Simulation summary

| formula | symmetry | theory | result |
|---|---|---|---|
| YZr2Ga2 | #127 | r²SCAN | electrons per atom (filled shells, Y 4d) 2.0; band centre from the Fermi level (filled shells, Y 4d) -1.45 eV; electrons per atom (filled shells, Zr 4d) 3.0; band centre from the Fermi level (filled shells, Zr 4d) -1.30 eV; electrons per atom (filled shells, Ga 4s) 1.1; band centre from the Fermi level (filled shells, Ga 4s) -6.44 eV |
| LaRhAl4 | #51 | r²SCAN | unscreened plasma energy of free electrons 2.20 eV; least unscreened plasma energy over polarisations 2.11 eV; lowest plasmon 14.44 eV; sunlight absorbed by an opaque piece 43 %; daylight through a 10 nm film 16 %; width of hyperbolic range 0.00 eV |
| AgScSi2O6 | #15 | HSE | calculated least direct gap 4.83 eV; calculated band gap with spin-orbit coupling 4.69 eV |
| MnVTe4 | P2/m | r2SCAN+rVV10 | site moments (Mn) 3.56 μB; site moments (V) 1.74 μB |